Computed values

r2SCAN ΔSCF on r2SCAN+rVV10 geometries gives a surface Ge atom (bonded to 2 Si and Ge, and to Cl of the adsorbate; 0.5 Å below the adsorbate-free surface's top heavy atom) beside reacted ClF3 (split into Cl (on Ge) and 3 × F (on Si)) on bare Si0.5Ge0.5(100), with buckled dimers (p(2×2)) (coverage 0.82 per nm²) (remark: one random arrangement of the alloy; a 3p hole stands in for the 3d one; other products may be lower) an E<sub>B</sub>(Ge 3d5/2) (adsorbate-free surface E<sub>vac</sub> = 0, calibrated to one experimental line) of 34.49 eV, a ΔBE(Ge 3d5/2) vs. the substrate peak of 0.57 eV, an initial-state term of ΔE<sub>B</sub>(Ge 3d5/2) relative to the substrate line of 0.35 eV and a relaxation contribution to the Ge 3d5/2 chemical shift with respect to the substrate peak of 0.22 eV.
r2SCAN ΔSCF on r2SCAN+rVV10 geometries predicts that a surface Ge atom (bonded to 3 Ge, and to N of the adsorbate; 0.6 Å below the adsorbate-free surface's top heavy atom) beside intact adsorbed HNMe2 on bare Ge(100), with buckled dimers (p(2×2)) (coverage 0.78 per nm²) (remark: a 3p hole stands in for the 3d one) has an E<sub>B</sub>(Ge 3d5/2) (adsorbate-free surface E<sub>vac</sub> = 0, calibrated to one experimental line) of 34.16 eV, a ΔBE(Ge 3d5/2) vs. the substrate peak of 0.36 eV, an initial-state term of ΔE<sub>B</sub>(Ge 3d5/2) relative to the substrate line of 0.21 eV and a relaxation contribution to the Ge 3d5/2 chemical shift with respect to the substrate peak of 0.15 eV.